According to RPBE//rev-vdW-DF2, RhO2(a) → RhO(a) + O(a) on the Rh(111) facet has a reaction barrier measured from the adsorbed reactant of 0.22 eV. According to r2SCAN ΔSCF on r2SCAN+rVV10 geometries, an N atom (in a molecule with no bond to the surface; bonded to C and N; accepting an H bond from O) of intact adsorbed 1,2,4-triazole on OH-terminated amorphous SiO2 (4.1 OH nm⁻²) (surface coverage 0.69 nm⁻²) (remark: not checked against measurements; one small patch, and a learned potential made the glass; the surface is metastable, as it has a lower form) has a core-level N 1s binding-energy shift (relative to N bonded to C and N in gaseous triazole) of 0.20 eV, an initial-state part of the N 1s shift (relative to N bonded to C and N in gaseous triazole) of 1.07 eV and a final-state (screening) part of the N 1s shift (relative to N bonded to C and N in gaseous triazole) of -0.87 eV. According to r2SCAN+rVV10 in VASP, ZrCp(NMe2)3 adsorbed on hydroxylated hexagonal La2O3(0001), with 10.0 OH per nm² (adsorbed as the whole molecule, 0.83 per square nanometre) (remark: not checked against measurements; one of several forms of this termination; the surface is metastable, as it has a lower form) has an adsorbate binding energy Eb (more negative = stronger binding) of -1.35 eV. At the r2SCAN level, V_Ni in B31 nickel monosilicide (remark: not checked against measurements) shows a minimum principal component of the elastic dipole tensor (positive = expansive) of -5.9 eV, a P2, elastic dipole tensor eigenvalue with P1 ≤ P2 ≤ P3 (positive for expansion) of -4.9 eV and a largest principal value of the elastic dipole tensor (positive for lattice expansion) of -3.8 eV. According to PBEsol, Td-niobium iridium tetratelluride (r2SCAN-optimized geometry with lattice parameters a < b < c) (remark: without dispersion, so weakly bound layers or chains may lie too far apart) has a Sharvin conductance per unit area through the (001) plane of 0.0395 ×10¹⁵ S/m², a Sharvin conductance per unit area through the (100) plane of 0.0893 ×10¹⁵ S/m², a Sharvin conductance per unit area through the (010) plane of 0.0316 ×10¹⁵ S/m², a Sharvin conductance per unit area through the (110) plane of 0.0858 ×10¹⁵ S/m², a Sharvin conductance per unit area through the (101) plane of 0.0878 ×10¹⁵ S/m² and a Sharvin conductance per unit area through the (011) plane of 0.0382 ×10¹⁵ S/m². According to scalar-relativistic r2SCAN, an isolated system of one neutral rubidium atom and one neutral tin atom (lowest electronic state found, interaction energy divided by the bare nuclear Coulomb repulsion) (remark: not checked against measurements) has a screening function Φ(R = 2.2 Å) of 0.000238, a screening function Φ(R = 2.4 Å) of 9e-05, a screening function Φ(R = 2.6 Å) of -2.53e-05 and a screening function Φ(R = 2.8 Å) of -0.000103. At the HSE06 + Boltzmann transport with a constant mean free path level, L12 YPd3 (Pm-3m) (r2SCAN structure) (remark: not checked against measurements) shows a transverse Lorentz-force magnetoresistance Δρ/ρ (mean over three axes, B × MFP = 100 T nm) of 0.20 %, a transverse Lorentz-force magnetoresistance Δρ/ρ (mean over three axes, B × MFP = 1000 T nm) of 14 %, a three-axis-averaged longitudinal orbital magnetoresistance at Bλ = 100 T·nm of 0.18 % and a three-axis-averaged longitudinal orbital magnetoresistance at Bλ = 1000 T·nm of 11 %. According to rev-vdW-DF2, the reaction Al(C2H5)* + H* → Al* + C2H6* on Al-terminated θ-CuAl2(001) (remark: this method puts whole depositions too far uphill) has a reaction energy for separately adsorbed reactants and products of -0.46 eV. According to RPBE//rev-vdW-DF2, SiH3CH3 adsorbed on Si-terminated NiSi2(111) (remark: the same calculation in rev-vdW-DF2 missed its lab check) has an adsorption energy ΔE_ads (exothermic negative) of 0.14 eV and a formation energy relative to CH4(g), SiH4(g) and H2(g) of 0.46 eV. According to ωB97M-V/C-PCM//B3LYP-D4, the Si–Si bond-breaking reaction in H2O solution between the HF2⁻ anion and an edge Si(OH)F-Si unit of the H-saturated Si10 cage representing a silicon (100) facet (microsolvated by 3 extra waters, 1 mol/L etchant, associative route) (remark: this method missed its lab check) has a Δ‡G at 25 °C (greatest increase from the reactants or any preceding local minimum) of 26.5 kJ/mol and a common logarithm of the transition-state theory (TST) rate per bond per second in 1 molar etchant at 25 °C of 8.2. At the B2GP-PLYP-D3(BJ)//ωB97X-D3(BJ) level, the gas-phase dissociative ionization e⁻ + ZnHPh → ZnPh⁺ + H + 2 e⁻ (remark: not checked against measurements) shows a 0 K thermochemical threshold energy of 10.33 eV. According to r2SCAN, H at the Σ7 (321)[-111] symmetric tilt grain boundary in fcc Ir (one solute atom per 0.83 nm²) (remark: not checked against measurements) has a segregation energy of the interstitial solute to the free surface, referenced to an interstitial site in bulk Ir, most favourable site on either fracture surface (negative favours segregation) of -1.91 eV. At the r2SCAN ΔSCF level, the N_C-V_C complex in 4H-silicon carbide (P6_3mc) (4H polytype, charge +1, on the C site with 4 Si at 1.89 Å and the C site with 4 Si at 1.88 to 1.90 Å, atom: N with 4 Si at 1.88 to 1.90 Å, part of the defect) (remark: such values missed their lab check) shows a N 1s core-level binding energy shift relative to substitutional N on the C site in charge state +1 of -0.22 eV, a N 1s BE shift due to initial-state effects, relative to the N-on-C defect at q = +1 of -0.17 eV and a final-state screening term in ΔEB(N 1s) relative to N_C(q = +1) of -0.05 eV. At the r2SCAN+rVV10//rev-vdW-DF2 level, the reaction SiBr3N(CH3)2* → SiBr2N(CH3)2* + Br* on Si-terminated hexagonal MoSi2(10-11) (remark: the same calculation in rev-vdW-DF2 missed its lab check; the saddle is mainly another motion than the bond's breaking) shows a reaction barrier measured from the adsorbed reactant of 0.66 eV and a transition-state energy referenced to the vapor-phase reactant of -0.09 eV. At the RPBE level, P substituting for Al at the Σ5 (310)[001] symmetric tilt grain boundary in L12 Al3Sc (0.95 solute atoms per nm²) (remark: not checked against measurements) shows an E_seg at the most stable site vs. the same site type in bulk Al3Sc (negative if bound) of -1.01 eV. At the PBEsol on r2SCAN geometries level, the 3-layer microtwin on (111) in zinc sulfide (ZnS) (F-43m) (upper and lower faces combined) (remark: not checked against measurements) shows a planar fault energy of 11.9 mJ/m². According to LAK on r2SCAN geometries, a Zn atom (bonded to 5 O; to 4 O without the defect; 2.12 Å from the defect) at an O vacancy (charge +2; the missing O was bonded to 3 In and 1 Zn; nearest metals Zn at 2.1 Å, In at 2.5 Å, In at 2.8 Å, In at 2.9 Å and Zn at 3.2 Å) in amorphous phase of In-Ga-Zn-O with 5:1:3 cation stoichiometry (remark: such values missed their lab check; a learned potential made the glass; includes a lasting rearrangement of the glass; the sign means little, as η is near 1) has a ⁶⁷Zn quadrupolar coupling constant C_Q of -15.2 MHz. At the PBEsol level, BaSn (Cmcm) (crystal structure from r2SCAN, cell edges c, a, b in order of increasing length) shows a ρ₀λ product along a (constant mean free path approximation) of 61.0 ×10⁻¹⁶ Ω m², a ρλ along the b axis at constant λ of 150 ×10⁻¹⁶ Ω m², a resistivity–mean free path product for transport along c, constant-λ approximation of 38.5 ×10⁻¹⁶ Ω m² and a resistivity × mean free path (constant MFP, based on direction-averaged conductivity) of 61.2 ×10⁻¹⁶ Ω m². At the rev-vdW-DF2 with HSE06 band edges level, As_Se in cristobalite-like germanium diselenide (I-42d) (chemical potentials referenced to the elemental phases) (remark: not checked against measurements) shows a ΔHf (EF = E_VBM + Eg/2) of 1.17 eV and a thermodynamically stable charge state at EF = E_VBM + Eg/2 of 0.00 e. At the r2SCAN level, Zn_i in ordered Hf0.5Zr0.5O2 (Pc) (ordered alloy, lowest-energy configuration along the migration path) (remark: a rival form or path lies close; not checked against measurements) shows a lowest principal value of the force dipole tensor at defect charge q = 0 (positive when it dilates the crystal) of 11.4 eV, an intermediate principal elastic dipole component, charge 0 (sign convention: positive = expansive) of 17.0 eV and an elastic dipole tensor, max. principal value (q = 0, > 0 for expansion) of 19.6 eV. At the HSE06 level, the V_Cu-V_Cu complex in cuprite cuprous oxide (ground-state structure at each charge state q) (remark: the supercell may bias an open shell's anisotropy; not checked against measurements) shows a lower bound over defect orientations of the formation energy change per unit tensile biaxial strain in the (001) plane, defect charge 0 of 24 meV/%, a maximum dE_f/dε over defect orientations for biaxial tensile strain in the (001) plane, charge state 0 of 39 meV/%, a minimum ∂E_form/∂ε over orientations, uniaxial tension along [110] with lateral relaxation, charge state 0 of -1 meV/% and a dE_f/dε for uniaxial stress ∥ [110] (ε > 0 in tension, q = 0, max. over orientations) of 28 meV/%. According to PBE0-D3(BJ), gaseous Ru(hfac)2(CO)2 (hfac: hexafluoroacetylacetonato) has a dipole moment μ of 0.66 D, a HOMO energy level of -7.79 eV, a theoretical HOMO/LUMO gap, ΔEH-L of 4.72 eV, a zero-point vibrational correction of 405.6 kJ/mol, a standard molar entropy S°_m(298 K) of 782 J/(mol K) and a harmonic frequency of the strongest IR band of 1245 1/cm. At the a collision-limit estimate on ωB97M(2)//PBE0-D3(BJ) level, the gas-phase reaction Ge(tBu)4 → Ge(tBu)3 + tBu (remark: not checked against measurements) shows an upper limit of log10 k∞ (k∞ in s⁻¹) at 200 °C of -7.1, an upper limit of log10 k∞ (k∞ in s⁻¹) at 300 °C of -2.0 and an upper limit of log10 k∞ (k∞ in s⁻¹) at 400 °C of 1.5. At the HSE06-D3(BJ)//r2SCAN+rVV10 level, the reaction Hf* + 4 F* + HBr(g) → Hf vacancy + HfF3Br(g) + HF(g) at a top Hf atom (originally bonded to already come out onto the surface, 6.3 Å from its site, and has 6 F) on fluorinated monoclinic HfO2(-111), with 18.3 F per nm² (in a rebuilt form of the surface, 1.31 nm² cell) (remark: r2SCAN+rVV10 missed its lab check on which materials etch; the surface has many rebuilt forms, and lower ones may exist; the surface is metastable, as it has a lower form) shows an energy change of the overall reaction per etched atom of 2.75 eV. At the RPBE//r2SCAN+rVV10 level, the reaction S(surface) + 1/2 F2(g) → F(surface) + 1/2 S2(g) on monolayer MoS2 with 5.7 S per nm² replaced by F (cell area 1.40 nm²) (remark: not checked against measurements; a rebuilt layer, which a real surface needn't reach) shows a cumulative average reaction energy up to this coverage, starting from zero of -0.42 eV. At the ωB97M-V//ωB97X-D3(BJ) level, gaseous InMe2(SiMe3) (name: dimethyl(trimethylsilyl)indium) (remark: not checked against measurements) shows an ionisation energy (vertical) of 8.09 eV, an adiabatic ionisation energy of 7.26 eV, an adiabatic electron affinity EA_ad of 0.44 eV and a vertical detachment energy of the anion of 1.10 eV. At the transition-state theory on ωB97M-V//r2SCAN+rVV10 level, the reaction N-H* + HfCp(NMe2)3 → N-Hf(C5H5)(NMe2)2* + HNMe2 (HfCp(NMe2)3 = (cyclopentadienyl)tris(dimethylamido)hafnium) at a full inhibitor layer of butyltrihydroxysilane (bound by Si(nBu)(OH)3 + NH2* → SiC4H11O3* + NH3; 3.4 per nm²) on amorphous Si3N4 with 4.3 NH2 and 4.3 NH per nm² (1.16 nm² cell, gas at 10 Pa) (remark: not checked against measurements; from a constrained structure, not a true saddle; its edge-sharing tetrahedra may be unusually reactive; one patch of a glass that a learned potential made; the final products' energy is unknown; the slab has a lower form; with estimated vibrations) shows a log10 of the net rate per site in s⁻¹ at 150 °C, for this reaction in the absence of competing ones of -75.1, a log10 of the net rate per site in s⁻¹ at 250 °C, for this reaction in the absence of competing ones of -61.6 and a log10 of the net rate per site in s⁻¹ at 350 °C, for this reaction in the absence of competing ones of -52.4. At the ωB97M-V//ωB97X-D3(BJ) level, gaseous RuI(CO)⁺ (triplet, cation of: carbonyliodoruthenium) shows an electronic spin-state splitting E_quintet − E_triplet of 0.37 eV. According to ωB97M-V/SMD//B3LYP-D4, the initial intermediate in aqueous-phase Hf–O bond breaking by H3PO4 in the Hf(OH)2F–OHf(OH)3 cluster model of HfO2 (3 further explicit waters, etchant at 1 mol/L, a path on which the metal first binds the new group; at this point: with the bond whole and a new group other than water on the metal) has a Hf-O WBO (bond to leaving group) of 0.53, an IAO partial charge of the central Hf of 1.81 e and a charge of the departing O atom in the intrinsic atomic orbital basis of -0.79 e. According to r2SCAN, an O atom (bonded to 1 Ga and 2 Zn; 3.42 Å from the defect) at an O vacancy holding two H (charge +2; as one H on metal and a hydroxyl; the missing O was bonded to 2 In and 2 Ga; nearest metals Ga at 1.8 Å, In at 2.0 Å, Ga at 2.4 Å, In at 2.6 Å and In at 3.7 Å) in a-InGaZnO4 (cooling rate 270 K/ps) (remark: not checked against measurements; a learned potential made the glass; without the cell's charged background, about 0.2 eV higher per unit of positive charge; with the core hole its sign may differ) has an O 1s XPS binding energy shift (initial-state approximation) referenced to the mean of all O sites in the defect-free film of -0.23 eV and a change in the atom's initial-state O 1s binding energy on introducing the defect of 0.27 eV. At the PBE0-D3(BJ)//ωB97X-D3(BJ) level, CClBr⁻ formation by electron attachment to gas-phase CClBrI with loss of a neutral iodine atom (remark: not checked against measurements) shows a 0 K thermochemical threshold energy of 0.05 eV. At the r2SCAN level, O-deficient site (V_O) with added N close to the a-Al2O3/a-InGaZnO4 interface (2.4 Å deep in a-InGaZnO4, measured from interface 1) (remark: one site in one model; shallow levels aren't counted; includes a wider rearrangement of the stack; its depth differs with its charge) shows an energetically favored charge state with the Fermi level at the top of the valence band of amorphous InGaZnO4 of 3 e and a stable charge state with the Fermi level at the conduction band minimum of a-InGaZnO4 of -1 e.